First-principles data

* CH4* decomposition to CH3* + H* on the Si termination of C49-TiSi2(021) in the a < c < b cell setting: harmonic transition-state theory on r²SCAN+rVV10//rev-vdW-DF2 (remark: the same calculation in rev-vdW-DF2 missed its lab check on barriers; the barrier may be too low, as DFT didn't follow the whole path) log10 of the forward rate constant in s⁻¹ at 200 °C -4.7, log10 of the forward rate constant in s⁻¹ at 300 °C -2.3, log10 of the forward rate constant in s⁻¹ at 400 °C -0.5, log10 of the reverse rate constant in s⁻¹ at 300 °C, per site at unit coverages -6.3, log10 of the reactive uptake coefficient per gas-surface collision at T = 300 °C -13.8
* IrH_ads → Ir_ads + H_ads on the (111) surface of iridium: harmonic transition-state theory on rev-vdW-DF2 (remark: this method missed its lab check on barriers) log10 of the forward rate constant in s⁻¹ at 200 °C 9.1, log10 of the forward rate constant in s⁻¹ at 300 °C 9.8, log10 of the forward rate constant in s⁻¹ at 400 °C 10.4, log10 of the reverse rate constant in s⁻¹ at 300 °C, per site at unit coverages 10.6
* the reaction Ru(acac)2* → Ru(acac)* + acac* on Ru(10-15), acac: acetylacetonate: harmonic transition-state theory on rev-vdW-DF2 (remark: this method missed its lab check on barriers; the barrier may be too low, as DFT didn't follow the whole path) log10 of the forward rate constant in s⁻¹ at 200 °C 9.2, log10 of the forward rate constant in s⁻¹ at 300 °C 9.8, log10 of the forward rate constant in s⁻¹ at 400 °C 10.2, log10 of the reverse rate constant in s⁻¹ at 300 °C, per site at unit coverages 4.7
* the reaction Al(CH3)2Cl* → Al(CH3)2* + Cl* on Al/Sc-terminated Al3Sc(111): harmonic transition-state theory on RPBE//rev-vdW-DF2 (remark: no saddle, as the path falls straight to the products) log10 of the forward rate constant in s⁻¹ at 200 °C 9.8, log10 of the forward rate constant in s⁻¹ at 300 °C 10.2, log10 of the forward rate constant in s⁻¹ at 400 °C 10.5, log10 of the reverse rate constant in s⁻¹ at 300 °C, per site at unit coverages 9.6, log10 of the reactive uptake coefficient per gas-surface collision at T = 300 °C -2.5
* the reaction Ta((CH3)3CN)(N(CH3)2)(NH3)* → Ta((CH3)3CN)(HN(CH3)2)(NH2)* on N-terminated ε-TaN(10-11): harmonic transition-state theory on RPBE//rev-vdW-DF2 log10 of the forward rate constant in s⁻¹ at 200 °C -1.2, log10 of the forward rate constant in s⁻¹ at 300 °C 1.3, log10 of the forward rate constant in s⁻¹ at 400 °C 3.0, log10 of the reverse rate constant in s⁻¹ at 300 °C -0.7
* cyclo[CH(SiH)CHCHCHCH]* → C5H5* + SiH* on the Si-terminated PtSi(011) surface (b < a < c): harmonic transition-state theory on optB88-vdW//rev-vdW-DF2 (remark: the same calculation in rev-vdW-DF2 missed its lab check on barriers) log10 of the forward rate constant in s⁻¹ at 200 °C 5.8, log10 of the forward rate constant in s⁻¹ at 300 °C 7.3, log10 of the forward rate constant in s⁻¹ at 400 °C 8.3, log10 of the reverse rate constant in s⁻¹ at 300 °C, per site at unit coverages 10.5
* dissociation of adsorbed CH3CH2CHC into adsorbed CH3CHCHC and H on the Al/Ir-terminated IrAl(110) surface: harmonic transition-state theory on rev-vdW-DF2 (remark: this method missed its lab check on barriers) log10 of the forward rate constant in s⁻¹ at 200 °C 7.3, log10 of the forward rate constant in s⁻¹ at 300 °C 8.2, log10 of the forward rate constant in s⁻¹ at 400 °C 8.9, log10 of the reverse rate constant in s⁻¹ at 300 °C, per site at unit coverages 8.3
* HBr* + * → Br* + H* on Mo(321), with * a surface site: harmonic transition-state theory on optB88-vdW//rev-vdW-DF2 (remark: the same calculation in rev-vdW-DF2 missed its lab check on barriers; the saddle is mainly another motion than the bond's breaking) log10 of the forward rate constant in s⁻¹ at 200 °C 12.3, log10 of the forward rate constant in s⁻¹ at 300 °C 12.5, log10 of the forward rate constant in s⁻¹ at 400 °C 12.6, log10 of the reverse rate constant in s⁻¹ at 300 °C, per site at unit coverages -11.2, log10 of the reactive uptake coefficient per gas-surface collision at T = 300 °C 0.0
* elementary step CH3CH2I* + * → CH2CH2I* + H* on Ni(111): harmonic transition-state theory on optB88-vdW//rev-vdW-DF2 (remark: the same calculation in rev-vdW-DF2 missed its lab check on barriers; further bonds break past the saddle) log10 of the forward rate constant in s⁻¹ at 200 °C 3.6, log10 of the forward rate constant in s⁻¹ at 300 °C 5.2, log10 of the forward rate constant in s⁻¹ at 400 °C 6.3, log10 of the reverse rate constant in s⁻¹ at 300 °C, per site at unit coverages 12.1, log10 of the reactive uptake coefficient per gas-surface collision at T = 300 °C -1.5
* dissociation of adsorbed N(CH3)2 into adsorbed CH3NCH2 and H on the Al/Rh-terminated RhAl(110) surface: harmonic transition-state theory on RPBE//rev-vdW-DF2 log10 of the forward rate constant in s⁻¹ at 200 °C 6.6, log10 of the forward rate constant in s⁻¹ at 300 °C 7.7, log10 of the forward rate constant in s⁻¹ at 400 °C 8.5, log10 of the reverse rate constant in s⁻¹ at 300 °C, per site at unit coverages 7.3
* the reaction Rh(CH3)(CO)2* → Rh(CO)2* + CH3* on Rh(111): harmonic transition-state theory on optB88-vdW//rev-vdW-DF2 (remark: the same calculation in rev-vdW-DF2 missed its lab check on barriers) log10 of the forward rate constant in s⁻¹ at 200 °C 9.6, log10 of the forward rate constant in s⁻¹ at 300 °C 10.1, log10 of the forward rate constant in s⁻¹ at 400 °C 10.5, log10 of the reverse rate constant in s⁻¹ at 300 °C, per site at unit coverages 10.1
* decomposition SiHCl2* → SiHCl* + Cl* over Si-terminated IrSi(011), indexed with b < a < c: harmonic transition-state theory on r²SCAN+rVV10//rev-vdW-DF2 (remark: the same calculation in rev-vdW-DF2 missed its lab check on barriers) log10 of the forward rate constant in s⁻¹ at 200 °C 11.5, log10 of the forward rate constant in s⁻¹ at 300 °C 11.7, log10 of the forward rate constant in s⁻¹ at 400 °C 11.9, log10 of the reverse rate constant in s⁻¹ at 300 °C, per site at unit coverages 7.8
* elementary step cyclo[C(CH2CH3)(SiH3)CHCHCHCH]* ⟶ cyclo[C(CH2CH3)(SiH2)CHCHCHCH]* + H* on the Ni-terminated (100) facet of δ-Ni2Si in the cell setting b < a < c: harmonic transition-state theory on RPBE//rev-vdW-DF2 (remark: it probably has a faster way to split) log10 of the forward rate constant in s⁻¹ at 200 °C 13.0, log10 of the forward rate constant in s⁻¹ at 300 °C 13.1, log10 of the forward rate constant in s⁻¹ at 400 °C 13.1, log10 of the reverse rate constant in s⁻¹ at 300 °C, per site at unit coverages 11.6, log10 of the reactive uptake coefficient per gas-surface collision at T = 300 °C 0.0
* reaction NbCp2* → Nb(cyclo[CCHCHCHCH])(Cp)* + H* on Si-terminated NbSi2(10-12): harmonic transition-state theory on optB88-vdW//rev-vdW-DF2 (remark: the same calculation in rev-vdW-DF2 missed its lab check on barriers) log10 of the forward rate constant in s⁻¹ at 200 °C 12.1, log10 of the forward rate constant in s⁻¹ at 300 °C 12.4, log10 of the forward rate constant in s⁻¹ at 400 °C 12.6, log10 of the reverse rate constant in s⁻¹ at 300 °C, per site at unit coverages 4.4
* CCHCHC dissociation into CHCHC and atomic C on the Al-terminated (001) surface of θ-CuAl2: harmonic transition-state theory on r²SCAN+rVV10//rev-vdW-DF2 (remark: the same calculation in rev-vdW-DF2 missed its lab check on barriers) log10 of the forward rate constant in s⁻¹ at 200 °C -0.2, log10 of the forward rate constant in s⁻¹ at 300 °C 2.1, log10 of the forward rate constant in s⁻¹ at 400 °C 3.8, log10 of the reverse rate constant in s⁻¹ at 300 °C, per site at unit coverages 4.6
* the reaction CH2NH* → CH2N* + H* on N/Ti-terminated TiN(100): harmonic transition-state theory on r²SCAN+rVV10//rev-vdW-DF2 (remark: the same calculation in rev-vdW-DF2 missed its lab check on barriers) log10 of the forward rate constant in s⁻¹ at 200 °C 2.5, log10 of the forward rate constant in s⁻¹ at 300 °C 4.3, log10 of the forward rate constant in s⁻¹ at 400 °C 5.6, log10 of the reverse rate constant in s⁻¹ at 300 °C, per site at unit coverages 6.7, log10 of the reactive uptake coefficient per gas-surface collision at T = 300 °C -2.6
* cyclo[CCHCHCHCH](a) → cyclo[CCCHCHCH](a) + H(a) step on an Al3Ta(110) slab with Al termination: harmonic transition-state theory on optB88-vdW//rev-vdW-DF2 (remark: the same calculation in rev-vdW-DF2 missed its lab check on barriers) log10 of the forward rate constant in s⁻¹ at 200 °C 1.2, log10 of the forward rate constant in s⁻¹ at 300 °C 3.3, log10 of the forward rate constant in s⁻¹ at 400 °C 4.8, log10 of the reverse rate constant in s⁻¹ at 300 °C, per site at unit coverages 7.6
* the reaction CH3N(CH2)CH2CH2N(CH3)CH3* → CH3N(CH)CH2CH2N(CH3)CH3* + H* on Al/Ni-terminated NiAl(110): harmonic transition-state theory on r²SCAN+rVV10//rev-vdW-DF2 (remark: the same calculation in rev-vdW-DF2 missed its lab check on barriers) log10 of the forward rate constant in s⁻¹ at 200 °C 7.3, log10 of the forward rate constant in s⁻¹ at 300 °C 8.3, log10 of the forward rate constant in s⁻¹ at 400 °C 9.0, log10 of the reverse rate constant in s⁻¹ at 300 °C, per site at unit coverages 7.8
* reaction H2O* + Cl* → HCl* + OH* on Mo/Si-terminated tetragonal MoSi2(110): harmonic transition-state theory on optB88-vdW//rev-vdW-DF2 (remark: the same calculation in rev-vdW-DF2 missed its lab check on barriers) log10 of the forward rate coefficient in s⁻¹ per surface site at 200 °C, for unit coverages of the reactants 3.1, log10 of the forward rate coefficient in s⁻¹ per surface site at 300 °C, for unit coverages of the reactants 4.6, log10 of the forward rate coefficient in s⁻¹ per surface site at 400 °C, for unit coverages of the reactants 5.7, log10 of the reverse rate constant in s⁻¹ at 300 °C, per site at unit coverages 11.7
* the reaction SiClI2* → SiI2* + Cl* on Co/Si-terminated CoSi(100): harmonic transition-state theory on optB88-vdW//rev-vdW-DF2 (remark: the same calculation in rev-vdW-DF2 missed its lab check on barriers) log10 of the forward rate constant in s⁻¹ at 200 °C 7.5, log10 of the forward rate constant in s⁻¹ at 300 °C 8.4, log10 of the forward rate constant in s⁻¹ at 400 °C 9.0, log10 of the reverse rate constant in s⁻¹ at 300 °C, per site at unit coverages 7.7
* elementary step NH2N* + * → NH2* + N* on W(110): harmonic transition-state theory on r²SCAN+rVV10//rev-vdW-DF2 (remark: the same calculation in rev-vdW-DF2 missed its lab check on barriers) log10 of the forward rate constant in s⁻¹ at 200 °C 8.9, log10 of the forward rate constant in s⁻¹ at 300 °C 9.7, log10 of the forward rate constant in s⁻¹ at 400 °C 10.2, log10 of the reverse rate constant in s⁻¹ at 300 °C, per site at unit coverages -9.7
* dissociation of adsorbed SiI2CH3 into adsorbed CH3 and SiI2 on Si-terminated ZrSi2(021) (lattice parameters c < a < b): harmonic transition-state theory on r²SCAN+rVV10//rev-vdW-DF2 (remark: the same calculation in rev-vdW-DF2 missed its lab check on barriers; only an estimate, as no saddle converged) log10 of the forward rate constant in s⁻¹ at 200 °C -4.2, log10 of the forward rate constant in s⁻¹ at 300 °C -1.2, log10 of the forward rate constant in s⁻¹ at 400 °C 0.8, log10 of the reverse rate constant in s⁻¹ at 300 °C, per site at unit coverages -4.3
* SiHN(C(CH3)(NCH3))(CH3)_ad → SiN(C(CH3)(NCH3))(CH3)_ad + H_ad on NiSi2(111) (Si termination): harmonic transition-state theory on optB88-vdW//rev-vdW-DF2 (remark: the same calculation in rev-vdW-DF2 missed its lab check on barriers) log10 of the forward rate constant in s⁻¹ at 200 °C 8.1, log10 of the forward rate constant in s⁻¹ at 300 °C 8.9, log10 of the forward rate constant in s⁻¹ at 400 °C 9.5, log10 of the reverse rate constant in s⁻¹ at 300 °C, per site at unit coverages 9.7
* reaction H2* + F* → HF* + H* on Si-terminated tetragonal WSi2(112): harmonic transition-state theory on r²SCAN+rVV10//rev-vdW-DF2 (remark: the same calculation in rev-vdW-DF2 missed its lab check on barriers) log10 of the forward rate coefficient in s⁻¹ per surface site at 200 °C, for unit coverages of the reactants -8.9, log10 of the forward rate coefficient in s⁻¹ per surface site at 300 °C, for unit coverages of the reactants -5.8, log10 of the forward rate coefficient in s⁻¹ per surface site at 400 °C, for unit coverages of the reactants -3.6, log10 of the reverse rate constant in s⁻¹ at 300 °C, per site at unit coverages 5.5